monoclinic Pb₃Si₅ [Cm, #8] by DFT-r2SCAN → mean Pb–neighbor distance (4 nearest neighbors) 2.712 angstrom
orthorhombic AsF₃ (trifluoroarsine) [Pna2₁, #33], under 4.5 GPa by HSE06+D3(BJ) → theoretical VBM–CBM gap 6.50 eV